First-principles data

Formula & System & Theory & Remark & Shortest bond length Cl-W (to the surface) [Å] & Longest bond length Cl-W (to the surface) [Å] & Height above the adsorbate-free surface's top heavy atom [Å] \\
\hline
clean (110) surface of tungsten & Cl atom (bonded to 3 W of the surface; one of 2 alike) of the adsorbed product of the step MoO2Cl* → MoO2* + Cl* (earlier: MoO2Cl2 dissociates at its bond to Cl), coverage 0.88 per nm² & r2SCAN+rVV10 & the product may have lower forms & 2.52 & 2.58 & 2.0 \\